MACE-MPA-0 (machine-learned potential) predicts that MnPd2Pb [Fm-3m] has a lowest q = 0 optical phonon frequency ν_opt (minus sign if imaginary) of 99.13 cm^-1.
PBEsol gives TaVSi2P2 [P4mm] a lowest q = 0 optical phonon frequency ν_opt (minus sign if imaginary) of 122.6 cm^-1.
MACE-MPA-0 (machine-learned potential) predicts that Lu3C2 [P-3m1] has a lowest q = 0 optical phonon frequency ν_opt (minus sign if imaginary) of 55.00 cm^-1.
HSE06 predicts that Mg2Hg2ZnS5 [R3m] (-2.25% biaxial strain in the (11-20) plane, other dimensions held) has a lowest q = 0 optical phonon frequency ν_opt (minus sign if imaginary) of 19.97 cm^-1.
r²SCAN predicts that ramsdellite-type TiO2 (-1.2% biaxial strain in the (100) plane) has a lowest q = 0 optical phonon frequency ν_opt (minus sign if imaginary) of 55.26 cm^-1, an ε∞ (isotropic average) of 5.745 and an isotropically averaged refractive index n(λ → ∞) of 2.397. Experimentally, unstrained TiO2 (anatase, I41/amd) has a refractive index of 2.55 (visible). Experimentally, unstrained TiO2 (rutile, P42/mnm) has an electronic permittivity of 7.37 (weighted mean over directions).
MACE-MPA-0 (machine-learned potential) gives Cu2ZnIn2Se5 [Cm] a lowest q = 0 optical phonon frequency ν_opt (minus sign if imaginary) of 37.49 cm^-1.
LDA predicts that Ge2SeTe [R3m] has a lowest q = 0 optical phonon frequency ν_opt (minus sign if imaginary) of 59.32 cm^-1.
PET-OMat-S (machine-learned potential) predicts that Ba2MnZn2As2O2 [I4/mmm] has a lowest q = 0 optical phonon frequency ν_opt (minus sign if imaginary) of 49.79 cm^-1.
PBEsol predicts that BaTiV2O8 [C2/m] has a lowest q = 0 optical phonon frequency ν_opt (minus sign if imaginary) of 26.06 cm^-1, an ε∞ (isotropic average) of 4.527 and an isotropically averaged refractive index n(λ → ∞) of 2.128.
PBEsol gives Fr2KSbH2F4 [I4/mmm] a lowest q = 0 optical phonon frequency ν_opt (minus sign if imaginary) of -120.1 cm^-1, an ε∞ (isotropic average) of 3.353, an isotropically averaged refractive index n(λ → ∞) of 1.831 and a Δn (ne − no) of 0.267.
r²SCAN+rVV10 predicts that WSeTe [P-3m1] has a lowest q = 0 optical phonon frequency ν_opt (minus sign if imaginary) of 15.20 cm^-1.
PBEsol predicts that Sc3PdN [I4/mcm] has a lowest q = 0 optical phonon frequency ν_opt (minus sign if imaginary) of -32.56 cm^-1.
HSE06 gives NbW [Fd-3m] (-3% uniaxial strain along [001], other dimensions held) a lowest q = 0 optical phonon frequency ν_opt (minus sign if imaginary) of 182.0 cm^-1.
PET-MAD-S 1.6+D3(BJ) (machine-learned potential) predicts that AuCN [R3m] has a lowest q = 0 optical phonon frequency ν_opt (minus sign if imaginary) of 231.7 cm^-1.
PBEsol predicts that LuSc5N6 [P-3m1] has a lowest q = 0 optical phonon frequency ν_opt (minus sign if imaginary) of 88.61 cm^-1.
PBEsol gives In4PAs2Sb [R3m] a lowest q = 0 optical phonon frequency ν_opt (minus sign if imaginary) of 29.44 cm^-1, a mean κ_lat (T = 300 K) of 10.06 W m-1 K-1, an in-plane (⊥ c) lattice thermal conductivity at 300 K of 11.14 W m-1 K-1 and an isotropic average of the lattice thermal conductivity tensor at 300 K in the absence of isotopic disorder of 10.09 W m-1 K-1.
PET-MAD-S 1.6 (machine-learned potential) gives CdHg4S4Se [R3m] a lowest q = 0 optical phonon frequency ν_opt (minus sign if imaginary) of 17.71 cm^-1.
WC gives MgHgZn2Se4 [P-4m2] (-1.5% biaxial strain in the (001) plane) a lowest q = 0 optical phonon frequency ν_opt (minus sign if imaginary) of 22.55 cm^-1.
r²SCAN predicts that CaMgSn2O6 [Imm2] has a lowest q = 0 optical phonon frequency ν_opt (minus sign if imaginary) of 78.74 cm^-1, an ε∞ (isotropic average) of 3.862 and an isotropically averaged refractive index n(λ → ∞) of 1.965.
LDA gives TiGe2 [I4/mmm] (on the lattice of WGe2) a lowest q = 0 optical phonon frequency ν_opt (minus sign if imaginary) of 153.3 cm^-1.
PET-OMAD-S+D3(BJ) (machine-learned potential) predicts that BF2 [P2_1/c] (at 4 GPa) has a lowest q = 0 optical phonon frequency ν_opt (minus sign if imaginary) of 89.50 cm^-1.
optPBE-vdW predicts that β-HgS [F-43m] (+2% biaxial strain in the (001) plane) has a lowest q = 0 optical phonon frequency ν_opt (minus sign if imaginary) of 137.1 cm^-1.
PBEsol gives ZrNi2Cd3 [P6/mmm] a lowest q = 0 optical phonon frequency ν_opt (minus sign if imaginary) of -60.17 cm^-1.
r²SCAN gives K2Na2MgZn3P4 [Fmm2] a lowest q = 0 optical phonon frequency ν_opt (minus sign if imaginary) of 95.13 cm^-1.